Computed values

Calculations on a sheet of hexagonal NiCl<sub>2</sub> (space group P6<sub>3</sub>mc) (2 layers) with DFT (LDA) yield a cleavage energy of 0.16 J/m². With HSE06+D3, we obtain for a sheet of hexagonal InGaSeTe (space group P6<sub>3</sub>mc) (2 layers) a cleavage energy of 0.20 J/m². With r²SCAN+D3(BJ), we obtain for a sheet of monoclinic InGaSSe (space group Cm) (2 layers) a cleavage energy of 0.37 J/m². Calculations on a sheet of rhombohedral Nb<sub>2</sub>CSe<sub>2</sub> (space group R-3m) (3 layers) with r²SCAN+D3(BJ) (remark: doubtful) yield a cleavage energy of 0.57 J/m². With PET-OMat-S+D3(BJ) (machine-learned potential), we obtain for a sheet of monoclinic GeSSe (space group P2<sub>1</sub>/c) (2 layers) a cleavage energy of 0.29 J/m². With PET-OMat-S+D3(BJ) (machine-learned potential), we obtain for a sheet of triclinic PdSe<sub>6</sub>I<sub>2</sub> (space group P-1) (2 layers) a cleavage energy of 0.46 J/m². Calculations on a sheet of monoclinic Bi<sub>2</sub>Sb<sub>2</sub>Se<sub>3</sub>Te<sub>3</sub> (space group P2/m) (2 layers) with HSE06+D3 yield a cleavage energy of 0.26 J/m². With rVV10, we obtain for a sheet of monoclinic Hf<sub>3</sub>Ti<sub>2</sub>Se<sub>10</sub> (space group C2/m) (2 layers) a cleavage energy of 0.42 J/m². With rVV10, we obtain for a sheet of monoclinic Zr<sub>2</sub>Se<sub>3</sub>Te (space group C2/m) (1 layer) a cleavage energy of 0.39 J/m². With r²SCAN+D3(BJ), we obtain for a sheet of monoclinic HfVS<sub>2</sub>Se<sub>2</sub> (space group Pm) (1 layer) a cleavage energy of 0.39 J/m². With r²SCAN+rVV10, we obtain for a sheet of monoclinic Pb<sub>2</sub>CdO<sub>2</sub>Cl<sub>2</sub> (space group C2/m) (1 layer) a cleavage energy of 0.36 J/m². Calculations on a sheet of monoclinic USeO<sub>5</sub> (space group P2<sub>1</sub>/m) (1 layer) with rVV10 yield a cleavage energy of 0.51 J/m². With r²SCAN+D3(BJ)-ATM, we obtain for a sheet of MoReS4 (space group Pm) (2 layers) a cleavage energy of 0.33 J/m². Calculations on a sheet of hexagonal WTe<sub>2</sub> (space group P-6m2) (2 layers) with r²SCAN+rVV10 yield a cleavage energy of 0.29 J/m². With SevenNet-l3i5+D3(BJ) (machine-learned potential), we obtain for a sheet of Te2SeO7 (space group Pmn21) (2 layers) a cleavage energy of 0.72 J/m². With HSE06+D3, we obtain for a sheet of rhombohedral Sc<sub>2</sub>CF<sub>2</sub> (space group R-3m) (2 layers) a cleavage energy of 0.27 J/m². With DFT (LDA), we obtain for a sheet of GeGaSbSe (space group P3m1) (1 layer) a cleavage energy of 0.21 J/m². With rVV10, we obtain for a sheet of GeTe (space group P3m1) (2 layers) a cleavage energy of 0.45 J/m². With rVV10, we obtain for a sheet of rhombohedral SnGeO<sub>3</sub> (space group R-3) (2 layers) a cleavage energy of 0.36 J/m². Calculations on a sheet of monoclinic MgVI<sub>4</sub> (space group P2/m) (1 layer) with MACE-MPA-0+D3(BJ) (machine-learned potential) yield a cleavage energy of 0.21 J/m². Calculations on a sheet of rhombohedral TiS<sub>2</sub> (space group R3m) (2 layers) with rev-vdW-DF2 yield a cleavage energy of 0.38 J/m². With rVV10, we obtain for a sheet of orthorhombic TaWS<sub>4</sub> (space group Pmmn) (3 layers) a cleavage energy of 0.50 J/m². Calculations on a sheet of rhombohedral SbP (space group R3m) (2 layers) with PET-OMat-S+D3(BJ) (machine-learned potential) yield a cleavage energy of 0.92 J/m². Calculations on a sheet of orthorhombic AuInTe<sub>2</sub> (space group Pccm) (2 layers) with PET-OMat-S+D3(BJ) (machine-learned potential) yield a cleavage energy of 0.44 J/m². Calculations on a sheet of N2S3Cl2 (space group P21) (1 layer) with r²SCAN+D3(BJ) yield a cleavage energy of 0.26 J/m². With r²SCAN+rVV10, we obtain for a sheet of 14H-PbI<sub>2</sub> (space group P3m1) (1 layer) a cleavage energy of 0.18 J/m². With rVV10, we obtain for a sheet of rhombohedral NpO<sub>2</sub>F<sub>2</sub> (space group R-3m) (3 layers) a cleavage energy of 0.26 J/m². Calculations on a sheet of monoclinic W<sub>2</sub>Mo<sub>3</sub>S<sub>6</sub>Se<sub>4</sub> (space group Cm) (1 layer) with MACE-MPA-0+D3(BJ) (machine-learned potential) yield a cleavage energy of 0.52 J/m². With HSE06+D3, we obtain for a sheet of ScBi2SbTe6 (space group Pm) (2 layers) a cleavage energy of 0.25 J/m². With rVV10, we obtain for a sheet of trigonal CoTeS (space group P3m1) (2 layers) a cleavage energy of 0.72 J/m². Calculations on a sheet of monoclinic Cu<sub>2</sub>HfSe<sub>3</sub> (space group P2<sub>1</sub>/m) (2 layers) with MACE-MPA-0+D3(BJ) (machine-learned potential) yield a cleavage energy of 0.62 J/m². Calculations on a sheet of trigonal NiSe<sub>2</sub> (space group P-3m1) (3 layers) with DFT (LDA) yield a cleavage energy of 0.67 J/m².